Simulation summary

GeSi2N4 (space group Cc), substitutional selenium impurity at the nitrogen site (site 2 of 4), 1 in 16 by MACE-MPA-0 (machine-learned potential) → substitution energy 3.47 eV
NbRu2Al (space group Fm-3m), (110) surface, 4.3 Å film by PET-OMAD-S (machine-learned potential) → surface energy 2.52 J/m2
NbWSe4 (space group Pmmn) by DFT-PBE (remark: doubtful) → density of states within about 0.4 eV of the Fermi level 0.459 states/eV per atom
GaSc3O6 (space group R-3), substitutional cadmium impurity at the scandium site (site 1 of 2), 1 in 12 by DFT-r2SCAN → lattice constant a 5.271 Å, lattice constant c 14.77 Å, mean distance from the doped site to its 6 nearest neighbours 2.219 Å, change in volume per atom 1.810 %
hafnium titanate (HfTiO4) (space group C2/m), (100) face, 15.0 Å film by DFT-PBE → ionization potential 5.96 eV
delta-zinc dichloride(010) slab, 7.8 Å film by HSE06@PBE → electron affinity 3.37 eV
iron monoboride (FeB) (space group Pnma), (001) face, 4.0 Å film by DFT-PBEsol → density of states within about 0.2 eV of the Fermi level 0.412 states/eV per atom, spin polarisation near the Fermi level -34.32 %, largest spin moment on one atom 2.312 μB
Mg2PCl(11-20) slab (space group P-6m2), 11.2 Å film by DFT-r2SCAN → electron affinity 3.04 eV
CsRbPdCl6 (space group F-43m) by PBEsol+SOC → electron effective mass 0.79 m_e
SnMoSe4 (space group P21/m) by PBE+D3(BJ) → mean distance from Se to its 3 nearest neighbours 2.640 Å
SnGeBi4Se8 (space group Cm) by rev-vdW-DF2 → formation energy -0.36 eV/atom
Mg3ZnS4 (space group P-43m) by WC → volume 21.7 Å³/atom